Simulation summary

We ran ωB97M-V/SMD//B3LYP-D4 on the intermediate in the aqueous oxidation of the Si-Si bond of Si(OH)F-Si on an edge of a ten-atom cage cut from silicon and capped with H, as on a (100) face (a cluster model of silicon) by H2O2 with HF (3 further explicit waters, etchant at 1 mol/L, its parts already together, multistep oxidation; at this point: adduct) and found that its Si–Si(leaving group) Wiberg bond index is 0.91, its net atomic charge of the silicon centre from intrinsic atomic orbitals is 1.14 e and its IAO charge q(Si) of the leaving atom is -0.01 e.
When the second intermediate in the aqueous oxidation of the Si-Si bond of Si(OH)3-Si(GeH3)3 (a cluster model of SiGe) by peracetic acid (3 further explicit waters, etchant at 1 mol/L, multistep oxidation; at this point: adduct) is calculated with ωB97M-V/SMD//B3LYP-D4, the Si–Si(leaving group) Wiberg bond index is 0.82, the net atomic charge of the silicon centre from intrinsic atomic orbitals is 1.55 e and the IAO charge q(Si) of the leaving atom is -0.13 e.
We ran ωB97M-V/SMD//B3LYP-D4 on TS1 along the solution-phase (water) Si-Si bond-cleavage path of Si(SiH<sub>3</sub>)F<sub>2</sub>-SiH<sub>3</sub>, a Si cluster model, by the OH⁻ ion (4 further explicit waters, etchant at 1 mol/L, associative path; at this point: Si-O forms and 2 H transfers) and found that its Si–Si(leaving group) Wiberg bond index is 0.94, its net atomic charge of the silicon centre from intrinsic atomic orbitals is 1.15 e, its IAO charge q(Si) of the leaving atom is 0.35 e and its WBI of the forming Si–O bond is 0.14.
When the first transition state in the aqueous oxidation of the Si-Si bond of Si(OH)3-SiH2BH3⁻ (a cluster model of boron-doped silicon) by HO2⁻ (3 further explicit waters, etchant at 1 mol/L, multistep oxidation; at this point: Si-O forms) is calculated with ωB97M-V/SMD//B3LYP-D4 (remark: continuum solvation is poor at so high a charge), the Si–Si(leaving group) Wiberg bond index is 0.89, the net atomic charge of the silicon centre from intrinsic atomic orbitals is 1.48 e, the IAO charge q(Si) of the leaving atom is 0.23 e and the WBI of the forming Si–O bond is 0.22.
When the second transition state in the aqueous oxidation of the Si-Si bond of Si(OH)3-Si(SiH3)3 (a cluster model of silicon) by HO2⁻ (3 further explicit waters, etchant at 1 mol/L, multistep oxidation; at this point: Si-O forms, Si-Si breaks, O-O breaks and H transfer) is calculated with ωB97M-V/SMD//B3LYP-D4, the Si–Si(leaving group) Wiberg bond index is 0.55, the net atomic charge of the silicon centre from intrinsic atomic orbitals is 1.68 e and the IAO charge q(Si) of the leaving atom is -0.26 e.
When the first intermediate in the aqueous cleavage of the Si-Si bond of SiH(SiH3)(OH)-SiH3 (a cluster model of silicon) by F⁻ with NH4⁺ (3 further explicit waters, etchant at 1 mol/L, its parts already together, associative path; at this point: adduct) is calculated with ωB97M-V/SMD//B3LYP-D4, the Si–Si(leaving group) Wiberg bond index is 0.96, the net atomic charge of the silicon centre from intrinsic atomic orbitals is 0.69 e, the IAO charge q(Si) of the leaving atom is 0.34 e and the Wiberg bond index (WBI) for the new Si-F bond is 0.18.
When the first intermediate in the aqueous cleavage of the Si-Si bond of SiH(NH2)2-SiH3 (a cluster model of silicon-rich nitride) by F⁻ (3 further explicit waters, etchant at 1 mol/L, associative path; at this point: adduct) is calculated with ωB97M-V/SMD//B3LYP-D4, the Si–Si(leaving group) Wiberg bond index is 0.88, the net atomic charge of the silicon centre from intrinsic atomic orbitals is 1.19 e, the IAO charge q(Si) of the leaving atom is 0.27 e and the Wiberg bond index (WBI) for the new Si-F bond is 0.35.
We ran ωB97M-V/SMD//B3LYP-D4 on the intermediate in the aqueous oxidation of the Si-Si bond of SiF3-SiH2CH3 (a cluster model of carbon-doped silicon) by peracetic acid (3 further explicit waters, etchant at 1 mol/L, multistep oxidation; at this point: adduct) and found that its Si–Si(leaving group) Wiberg bond index is 0.86, its net atomic charge of the silicon centre from intrinsic atomic orbitals is 1.63 e, its IAO charge q(Si) of the leaving atom is 0.53 e and its Wiberg bond index (WBI) for the new Si-O bond is 0.49.
We ran ωB97M-V/SMD//B3LYP-D4 on the first intermediate in the aqueous cleavage of the Si-Si bond of SiH2(OH)-SiH3 (a cluster model of silicon) by water (helped by NH3) (3 further explicit waters, etchant at 1 mol/L, associative path; at this point: adduct) and found that its Si–Si(leaving group) Wiberg bond index is 0.93, its net atomic charge of the silicon centre from intrinsic atomic orbitals is 0.88 e and its IAO charge q(Si) of the leaving atom is 0.28 e.
When the second transition state in the aqueous oxidation of the Si-Si bond of SiH(OSiH3)2-SiH3 (a cluster model of silicon's native oxide) by ClO⁻ (3 further explicit waters, etchant at 1 mol/L, multistep oxidation; at this point: Si-O forms, Si-Si breaks and O-Cl breaks) is calculated with ωB97M-V/SMD//B3LYP-D4, the Si–Si(leaving group) Wiberg bond index is 0.74, the net atomic charge of the silicon centre from intrinsic atomic orbitals is 1.29 e and the IAO charge q(Si) of the leaving atom is 0.30 e.
When the intermediate in the aqueous cleavage of the Si-Si bond of SiH2F-SiH3 (a cluster model of silicon) by OH⁻ with N(CH3)4⁺ (3 further explicit waters, etchant at 1 mol/L, its parts already together, associative path; at this point: adduct) is calculated with ωB97M-V/SMD//B3LYP-D4, the Si–Si(leaving group) Wiberg bond index is 0.94, the net atomic charge of the silicon centre from intrinsic atomic orbitals is 0.93 e, the IAO charge q(Si) of the leaving atom is 0.29 e and the Wiberg bond index (WBI) for the new Si-O bond is 0.48.
We ran ωB97M-V/SMD//B3LYP-D4 on the second saddle point on the aqueous ClO⁻ oxidation pathway of the Si-Si bond of SiH(SiH<sub>3</sub>)F-SiH<sub>3</sub>, a silicon cluster model (3 further explicit waters, etchant at 1 mol/L, multistep oxidation; at this point: Si-O forms, Si-Si breaks and O-Cl breaks) and found that its Si–Si(leaving group) Wiberg bond index is 0.70, its net atomic charge of the silicon centre from intrinsic atomic orbitals is 0.89 e and its IAO charge q(Si) of the leaving atom is 0.36 e.